Computed values

[r²SCAN] In2O3 in the amorphous phase, O atom (bonded to 3 In at 2.07 to 2.09 Å), quenched sample no. 2, free of defects (remark: such values missed their lab check; a learned potential made the glass): ¹⁷O QCC (C_Q) = 3.96 MHz, electric-field-gradient (EFG) asymmetry η = 0.23
[r²SCAN+rVV10] amorphous SiO2 with a surface OH concentration of 4.1 per nm², reaction O-SiH2I* + H2O → O-SiH2(OH)* + HI (co-reactant's ligand exchange; following O-H* + SiH2I2 → O-SiH2I* + HI; the grafted Si is bonded to one O of the surface), 1.45 nm² supercell (remark: one patch of a glass that a learned potential made): ZPE contribution to the surface reaction barrier Ea, referenced to the adsorbed reactant = 0.02 eV, change in the transition-state energy on including ZPE, versus separated reactants = 0.12 eV, ZPE shift of the initial-state adsorption energy (before reaction) = 0.10 eV, zero-point vibrational energy (ZPVE) correction to the reaction energy between separated reactants and separated products = -0.03 eV
[LAK + Boltzmann transport with a constant mean free path] CdPd (space group P4/mmm), r2SCAN-relaxed structure (remark: not checked against measurements): relative resistivity change in a transverse magnetic field (orbital effect, averaged over three axes, B times mean free path of 100 T nm) = 0.86 %, relative resistivity change in a transverse magnetic field (orbital effect, averaged over three axes, B times mean free path of 1000 T nm) = 22 %, longitudinal orbital MR (three-axis average, field × mean free path = 100 T nm) = 0.14 %, longitudinal orbital MR (three-axis average, field × mean free path = 1000 T nm) = 3.2 %
[r²SCAN on r²SCAN+rVV10 geometries] amorphous HfO2 with a surface OH density of 6.7 nm⁻², Cl atom (bonded to Hf; accepting an H bond from O; one of 3 alike) of intact adsorbed HfCl4, 0.84 nm⁻² coverage (remark: one small patch, and a learned potential made the glass): ground-state Bader charge of Cl = -0.67 e, Bader charge of Cl with the core hole (hole charge included) = 0.06 e, increase in the adsorbate's Bader electron population with the core hole (an overestimate of the charge transfer) = 0.16, range of initial-state Cl 2p3/2 core-level shifts among like atoms (max − min) = 0.32 eV